Within r2SCAN, Ti2Na5Sb4 (C2) is found to have a formation energy of -0.51 eV per atom.

Within r2SCAN, Ni3CoAs4 (P6_3/mmc) is found to have a formation energy of -0.26 eV per atom.

Within r2SCAN+U, Cr2KF6 (C2/c) is found to have a formation energy of -2.95 eV per atom.

Zn4RbP3 (P4/mmm) was studied in r2SCAN, where its formation energy equals -0.41 eV per atom.

Within r2SCAN, NaMo2O6 (Cmcm) is found to have a formation energy of -2.11 eV per atom.

Within r2SCAN+U, V2FeZnLiO8 (P1) is found to have a formation energy of -2.15 eV per atom.

Within r2SCAN+rVV10, SnZnK2Se4 (I-42m) is found to have a formation energy of -1.01 eV per atom.

Within HSE06, K2As (Immm) is found to have a formation energy of -0.31 eV per atom.